Computed values

Q: What does HSE06@PBE give for GaO6Sr2Ta (I4/m) (biaxial ε∥ = -0.5%, (001) plane)?
A: The calculated band gap is 5.93 eV.

Q: What does DFT (PBEsol) give for a sheet of HfNbSeSTe2 (+1.2% uniaxial strain in its plane, at right angles to a shortest lattice vector)?
A: The workfunction is 4.76 eV.